Calculated properties

DFT (PBEsol) gives the Fe_Ni defect in normal spinel NiAl2O4 (1 of 4 replaced) (remark: doubtful) a density of states within about 0.4 eV of the Fermi energy of 0.435 states/eV per atom and a spin polarization near the Fermi level of -99.96 %.